DFT results

tetragonal GdScSi (space group I4/mmm) by DFT-PBE -> volume 23.2 Å³ per atom
hexagonal Ra2CrWO6 (space group P-6m2) by r2SCAN+U+rVV10 -> magnetic moment 0.00 μB per atom
monoclinic Pb2FeSbO6 (space group C2/m) by DFT-r2SCAN -> magnetic moment 0.00 μB per atom
hexagonal LaRu3B2 (space group P6/mmm), compare: mixture by LDA against the same mixture -> energy in LDA above the mixture of its competing phases 0.0 meV per atom
rhombohedral Al3VO6 (space group R32) by r2SCAN+U -> density 4.24 g/cm³
monoclinic RbCdZrF7 (space group P21/m) by DFT-r2SCAN -> density 4.82 g/cm³, energy above competing phases 45 meV/atom, cohesive energy 4.76 eV/atom
tetragonal Ca5Ge3 (space group I4/mcm) by DFT-r2SCAN -> formation energy -0.73 eV per atom
orthorhombic PtBrCl (space group Pmn21) by HSE06 with spin-orbit coupling -> calculated band gap 2.21 eV
Mn2NbSn (space group Fm-3m) by DFT-r2SCAN -> lead of parallel spins over the best other order 116 meV per magnetic atom
hexagonal TiNiP (space group P63/mmc), NSP calculation by DFT-r2SCAN -> shear modulus 84 GPa, Young's modulus 219 GPa
tetragonal CsRh2As2 (space group I4/mmm) by DFT-r2SCAN -> density 6.76 g/cm³, energy above competing phases -142 meV/atom, cohesive energy 4.19 eV/atom, states at Fermi level 0.29 per eV per atom
CsTiBr3 (space group P63/mmc) by r2SCAN+rVV10 -> magnetic moment 0.00 μB per atom